First-principles data

| Compound | Space group | Functional | Remark | Result |
|---|---|---|---|---|
| cubic CuInAl4O8 | F-43m, #216 | BEEF-vdW | doubtful: it includes the strain energy of another functional's geometry | heat of formation -2.45 eV per atom |
| hexagonal CaLa | P-6m2, #187 | r²SCAN | - | basal-plane ρλ 25.68 10⁻¹⁶ Ω m²; ρλ along the c-axis 11.42 10⁻¹⁶ Ω m² |